Q: What does r2SCAN ΔSCF on r2SCAN+rVV10 geometries give for a surface Ni atom (bonded to 4 Si, and to Cl of the adsorbate; 0.2 Å above the adsorbate-free surface's top heavy atom) beside intact adsorbed AlMeCl2 on bare NiSi (010) substrate (Pnma axes, b < a, c) (surface concentration Γ = 0.89 nm⁻²) (remark: its lab check passed, but had no case like this; the thin slab distorts; the surface is metastable, as it has a lower form; at best metastable, as a reacted form is lower)?
A: The XPS chemical shift of Ni 2p3/2 from the substrate component is -0.85 eV, the initial-state component of the Ni 2p3/2 binding energy shift with respect to the substrate line is -0.83 eV and the Ni 2p3/2 core-level shift from the substrate line (final-state part only) is -0.02 eV.